TaAl3 in I4/mmm, D022 structure, in tension along [100], other stresses relaxed by r2SCAN meta-GGA (remark: past the first instability in r2SCAN) -> shortest Ta–Al bond length at peak stress among bonds present in the unstrained crystal 2.78 Å, d_max(Ta–Al) at peak stress over pairs that are neighbors at zero strain 3.07 Å, shortest interatomic distance d(Al–Al) at the highest stress for pairs that were neighbours before straining 2.8 Å, longest Al–Al bond length at peak stress (bonds as defined in the unstrained crystal) 3.05 Å